## amorphous multicomponent oxide with In, Ga and Zn cations in a mole ratio of 1:1:2, O atom (bonded to 1 In, 1 Ga and 2 Zn; 2.96 Å from the defect) at interstitial H (charge +1; as a hydroxyl; nearest metals In at 2.5 Å, Zn at 2.5 Å, In at 2.7 Å, In at 2.7 Å and Zn at 2.7 Å)
LAK on r²SCAN geometries results
remark: such values missed their lab check; a learned potential made the glass
¹⁷O QCC (C_Q): -2.13 MHz

## the gas-phase dissociation Zn(EtCp)2 → Zn(EtCp) + EtCp
PBE0-D3(BJ)//ωB97X-D3(BJ) results
remark: not checked against measurements
dissociation energy at 0 K: 2.47 eV

## gas-phase reaction SiH2Br2 → SiH2Br + Br
a collision-limit estimate on ωB97M(2)//PBE0-D3(BJ) with Lindemann falloff results
remark: not checked against measurements
log10 of an upper bound on the rate constant in s⁻¹ at 300 °C, in 100 Pa of N2: -20.4

## second intermediate in the aqueous oxidation of the Si-Si bond of SiH2(OH)-SiH2PH2 (a cluster model of phosphorus-doped silicon) by H2O2, 3 further explicit waters, etchant at 1 mol/L, multistep oxidation; at this point: adduct
ωB97M-V/SMD//B3LYP-D4 results
Wiberg bond order (WBO) of the silicon–silicon bond to the leaving group: 0.95
IAO charge on the central Si atom: 0.80 e
leaving Si atom charge (IAO): 0.34 e

## F atom loss from gas-phase TaF4(NH2)⁻ to give TaF3(NH2)⁻
ωB97M-V//ωB97X-D3(BJ) results
remark: not checked against measurements
ΔE of dissociation at 0 K: 5.55 eV

## In–O bond cleavage in In(OH)2(H2O)-OIn(OH)2(H2O) (a cluster model of In2O3) by OH⁻ in aqueous solution, microsolvated by 3 additional H2O, c(etchant) = 1 mol/L, bond hydrolysis
ωB97M-V/SMD//B3LYP-D4 results
remark: this method missed its lab check; the metal has fewer neighbors than in many solids, so may react far more easily than its film; the metal may hold too few waters; ωB97M-V's barriers on metals are below measured ones; forms with a further bridge, which can be much lower, were left out
gas-phase electronic contribution to the activation free energy at 25 °C: 38.7 kJ/mol
solvation contribution to the Gibbs free energy of activation (implicit solvent, 25 °C): -6.1 kJ/mol
ZPE correction to the activation free energy at 25 °C: -4.3 kJ/mol
thermal correction to ΔH‡ at 25 °C (ZPE not included): -0.2 kJ/mol
entropic component of the activation free energy (−TΔS, 25 °C): -1.3 kJ/mol

## B3 AlSb, O-for-Sb substitution (OSb), 1E20 defects/cm3 of charge -1, O relaxes away from the ideal site, phonon scattering by carriers not included
HSE06 (partly with r²SCAN force constants) + T-matrix and Boltzmann transport results
remark: the same calculation in r2SCAN missed its lab check on dopants that give free carriers; the defect's scattering is probably a little low
lattice thermal conductivity (T = 300 K, boundary mean free path Λb = 20 nm): 3.53 W m⁻¹ K⁻¹
lattice thermal conductivity (T = 300 K, boundary mean free path Λb = 100 nm): 5.70 W m⁻¹ K⁻¹
lattice thermal conductivity (T = 300 K, boundary mean free path Λb = 1000 nm): 7.75 W m⁻¹ K⁻¹

## Al [Fm-3m, #225], slip by 1/2[1-10] on (111)
DFT (r2SCAN) results
magnitude of the slip vector: 2.825 Å

## vacuum-separated ZrO2 (001) slab containing 8 cation planes and constructed from the non-centrosymmetric orthorhombic structure (space group Pca2_1), polar axis: c, in-plane lattice: relaxed, areas: as cut, surfaces: bare, face labels: by as-cut polarization
r²SCAN on r²SCAN+rVV10 geometries results
remark: not checked against measurements; the film left that phase as it relaxed, and what it became depends on the search
slab energy in excess of the bulk crystal divided by the total area of both surfaces: 1.212 J m-2
E − E(bulk monoclinic P21/c): 302.4 meV per cation
vacuum level step across the film (positive-polarization side minus negative-polarization side): 0.00 eV

## Ag [Fm-3m], adsorbed atomic S on the (111) surface, unreconstructed, with the B step (close-packed, with a triangular microfacet), on the vicinal (332) surface with terraces 13.2 Å wide, one S per 8.6 Å of step, with S in the terrace's middle, in an hcp hollow, bonded to 3 Ag of the terrace
DFT-PBEsol results
remark: not checked against measurements
E − E(most stable terrace site): 0.05 eV

## formation of CHBr2⁺ by gas-phase elimination of atomic H from the rearranged molecular ion CH2Br2⁺
ωB97M-V//ωB97X-D3(BJ) results
remark: not checked against measurements
ΔE of dissociation at 0 K: 2.11 eV

## reaction MoOCl4(g) + 2 H2(g) → Mo(s) + 1/2 O2(g) + 4 HCl(g)
optB88-vdW//rev-vdW-DF2 results
remark: this method missed its lab check, putting depositions too far uphill
ΔEel for the reaction: 3.54 eV
thermodynamic driving force as ΔG of reaction at 200 °C, each gas at 1 bar: 2.46 eV
thermodynamic driving force as ΔG of reaction at 300 °C, each gas at 1 bar: 2.23 eV
thermodynamic driving force as ΔG of reaction at 400 °C, each gas at 1 bar: 2.01 eV

## gas-phase reaction SEt → S + Et
ωB97M-V//PBE0-D3(BJ) results
remark: not checked against measurements
bond dissociation enthalpy at 298 K: 306.9 kJ/mol
Gibbs free energy change of the reaction at 298 K and 1 bar: 265 kJ/mol
Gibbs free energy change of the reaction at 500 K and 1 bar: 237 kJ/mol
Gibbs free energy change of the reaction at 700 K and 1 bar: 208 kJ/mol

## single vanadium atom on free-standing monolayer 1H-MoS2 with O in place of both S atoms of one column, as-landed position, N_sheet = 81 with PBC
r²SCAN+rVV10 results
E_HOMO − E_vac (atom side): -4.96 eV
lowest unoccupied level relative to vacuum on the atom side: -4.52 eV

## melt-quenched amorphous InGaZnO4 (quench rate 270 K/ps), O atom (bonded to 1 In, 2 Ga and 1 Zn; to 1 In, 1 Ga and 1 Zn without the defect; 2.71 Å from the defect) at an O vacancy holding two H (charge 0; as two H on metals; the missing O was bonded to 1 In, 1 Ga and 2 Zn; nearest metals Ga at 1.9 Å, Zn at 2.1 Å, Zn at 3.1 Å, In at 3.3 Å and In at 3.4 Å)
DFT (r2SCAN) results
remark: not checked against measurements; a learned potential made the glass; includes a lasting rearrangement of the glass; with the core hole its sign may differ
O 1s BE shift (initial state only) vs. mean O BE of the defect-free film: 0.03 eV
initial-state oxygen 1s core-electron binding energy minus that of the same atom without the defect: -0.19 eV

## interstitial O in amorphous In-Ga-Zn oxide (In:Ga:Zn = 3:1:1), at a site where it rests at charge 0 as a peroxide ion, with O bonded to In at 2.16 Å, In at 2.19 Å, and O bonded to In at 2.16 Å, In at 2.19 Å, Zn at 2.48 Å
DD-PBE0 results
remark: a learned potential made the glass; not checked against measurements, and a related check on crystals missed; a single hole may be bound too weakly; one site in one model
Ec − ε(0/-): 0.89 eV
Ec − ε(-/2-): 1.04 eV
ε(0/-) − Ev: 2.01 eV
ε(-/2-) − Ev: 1.86 eV

## gas-phase dissociation GaMe2(dmp) → GaMe(dmp) + CH3, dmp: 3-dimethylaminopropyl
B2GP-PLYP-D3(BJ)//ωB97X-D3(BJ) results
remark: not checked against measurements
dissociation energy at 0 K: 3.29 eV

## amorphous In-Ga-Zn oxide (In:Ga:Zn = 2:1:2), O atom (bonded to 1 In, 1 Ga and 1 Zn at 1.81 to 2.15 Å), defect-free, quenched sample 3
LAK on r²SCAN geometries results
remark: such values missed their lab check; a learned potential made the glass
¹⁷O QCC (C_Q): 4.75 MHz

## gaseous HNCO, name: isocyanic acid
binary-encounter-Bethe (BEB) theory on Hartree-Fock orbitals with an ωB97M-V threshold results
peak value of the total electron ionisation cross-section Q_ion: 4.54 Å²

## the aqueous cleavage of the Si-C bond of Si(OSiH3)3-CH3 (a cluster model of a low-k organosilicate) by water, 3 further explicit waters, in pure water, associative path
LC-ωPBE-D3(BJ)/SMD//B3LYP-D4 results
remark: this method missed its lab check
largest free energy barrier at 25 °C measured from the reactants or any preceding minimum: 205.0 kJ/mol
lg(k/s⁻¹) per bond from Eyring theory in pure H2O at 25 °C: -23.1

## near-interface V_O, a-Al2O3 on bixbyite In2O3(001), d = 1.2 Å from interface 1 into a-Al2O3, first shell 2 Al / 1 In
TASK results
remark: one site in one model; shallow levels aren't counted; a lower structure may be missing
stable charge state across the band gap of bixbyite In2O3: 2 e

## metathesis reaction Nb(CH3O)5 + SiH2Cl2 → Nb(CH3O)4Cl + SiH2ClOCH3 in the gas phase
ωB97X-D3(BJ) results
distance between the newly bonded Nb and Cl atoms in the first product: 2.39 Å
Mayer bond order of the new Nb-Cl bond in the first product: 0.84
Hirshfeld stockholder charge on the first product's niobium atom: 0.94 e
new Si–O bond length in the second product: 1.63 Å
Si–O Mayer bond order in the second product (new bond): 1.20
q_Hirshfeld(Si) in product 2: 0.41 e

## SiO2 on Ge(001), Ge atom (bonded to 1 H at 1.53 Å and 3 Ge at 2.44 to 2.50 Å; 0.7 Å into the Ge from the interface) in a stack
HSE06 ΔSCF results
remark: atoms' shifts narrowly missed their lab check; one small model of the interface
core-level shift (CLS) of Ge 2p from its mean binding energy at interior sites of the germanium layer: 0.00 eV

## gas-phase dissociation SiBr(NMe2) → SiBr + NMe2
CCSD(T)//ωB97X-D3(BJ) results
remark: not checked against measurements
dissociation energy at 0 K: 4.04 eV

## dipolar dissociation (DD) channel e⁻ + SeO2 → O⁻ + [SeO]⁺ + e⁻ (gas phase)
PBE0-D3(BJ)//ωB97X-D3(BJ) results
remark: not checked against measurements
thermochemical threshold Eth(0 K): 12.67 eV

## Si(111) terminated with one H per outermost Si atom, etch step (*Si)GeCl3 + H(g) → *Si• + GeHCl3(g) (H• breaking the last Ge-Si back bond, from the Ge side), periodic surface cell, 1.15 nm² in area
HSE06-D3(BJ)//r²SCAN+rVV10 with a CCSD(T) cluster correction results
remark: this method missed its lab check on barriers; its electronic state is in doubt; semilocal DFT tends to lower or remove radicals' barriers; the saddle covers only a later part of the step; the saddle covers only part of the step
reverse activation energy from the adsorbed products: 0.94 eV

## an antiparallel bilayer of SnSe2 on GaSe sliding from AbbA BaC to AbbA CbA stacking, sites lettered from the bottom, anions in capitals, strained to a common lattice
HSE06-D3(BJ) on r²SCAN+rVV10 geometries results
remark: not checked against measurements
change in the electrostatic potential rise from the vacuum below to the vacuum above: 11.9 mV
2D ferroelectric polarization (half the magnitude of the out-of-plane dipole change per area on switching): 0.053 pC/m

## Al atom adsorbed on the surface of a freestanding 1T-PtS2 monolayer
hybrid DFT (HSE06) results
remark: the same atoms are lower as another defect; such values missed their lab check
ε(+/0) − Ev: 1.31 eV
Ec − ε(+/0): 1.38 eV
charge-state transition energy E(+1/0) on the absolute vacuum scale: -5.71 eV
ε(0/-) − Ev: 2.27 eV
Ec − ε(0/-): 0.42 eV
charge-state transition energy E(0/-1) on the absolute vacuum scale: -4.75 eV

## HfZrO4 (hafnium zirconium oxide) [P-1, #2], H interstitial defect (H(i)), atomically ordered alloy, each species in equilibrium with its pure elemental phase
hybrid DFT (HSE06) results
remark: a lower state may be missing; not checked against measurements
midgap formation energy: -0.01 eV
stable charge state q at midgap EF: 1 e
formation energy (charge +1, Fermi level at VBM): -2.74 eV
formation energy (charge -1, Fermi level at VBM): 5.37 eV

## bare α-Al2O3(0001), C atom (in C6H18N3Zr; bonded to 3 H and N; C-N 1.47 Å; one of 5 alike) of reacted ZrCp(NMe2)3 (split into C6H18N3Zr (on Al and O) and C5H5 (on Al)), coverage 0.73 per nm²
r²SCAN on r²SCAN+rVV10 geometries results
remark: other products may be lower
ground-state partial charge on C from Bader analysis: 0.32 e
Q_Bader of C (final state, incl. core-hole charge): -0.79 e
Bader electrons gained by the adsorbate upon core-hole creation (overestimates the charge transfer): 0.13
spread of initial-state C 1s binding-energy shifts over like sites (maximum minus minimum): 0.50 eV

## gas-phase ion-pair formation e⁻ + Sb(OEt)2 → Sb(OEt)⁻ + OEt⁺ (rearranged) + e⁻
ωB97M-V//ωB97X-D3(BJ) results
remark: not checked against measurements
thermochemical threshold Eth(0 K): 7.90 eV

## wurtzite ZnO with 16.7% Ca on the cation sublattice, single-domain, fully relaxed Zn40Ca8O48 supercell, one special quasi-random structure
r²SCAN+rVV10 results
remark: this method missed its lab check
piezoelectric strain constant d33: 28.1 pm/V
piezoelectric strain constant d31: -12.2 pm/V
piezoelectric strain constant d15: -13.6 pm/V
thin-film piezoelectric coefficient d33,f along c, substrate-clamped: 10.65 pm/V